Computed values

1. HfPtO4 [Cmmm, no. 65]: DFT (PBEsol) arithmetic mean of the Voigt and Reuss shear moduli 86.45 GPa, Hill-averaged Young's modulus 232.1 GPa, Poisson's ratio (Voigt–Reuss–Hill average) 0.343, speed of sound (longitudinal, polycrystalline) 5.882 km/s, transverse elastic wave velocity in the polycrystal 2.879 km/s
2. Y2ErZn6Al6 [Fmmm, no. 69]: PET-OMat-S (machine-learned potential) arithmetic mean of the Voigt and Reuss shear moduli 44.21 GPa, Hill-averaged Young's modulus 112.1 GPa, Poisson's ratio (Voigt–Reuss–Hill average) 0.268, speed of sound (longitudinal, polycrystalline) 5.087 km/s, transverse elastic wave velocity in the polycrystal 2.864 km/s, Debye temperature ΘD from the average sound velocity 358.9 K
3. GeCoSi [Pnma, no. 62]: PET-OMat-S (machine-learned potential) arithmetic mean of the Voigt and Reuss shear moduli 51.67 GPa, Hill-averaged Young's modulus 137.0 GPa, Poisson's ratio (Voigt–Reuss–Hill average) 0.326, speed of sound (longitudinal, polycrystalline) 5.584 km/s, transverse elastic wave velocity in the polycrystal 2.836 km/s, Debye temperature ΘD from the average sound velocity 395.0 K
4. Al4B3P3As4 [R3m, no. 160]: MACE-MPA-0 (machine-learned potential) arithmetic mean of the Voigt and Reuss shear moduli 29.98 GPa, Hill-averaged Young's modulus 79.95 GPa, c11 112.5 GPa, c12 59.25 GPa, c13 55.58 GPa, c33 161.6 GPa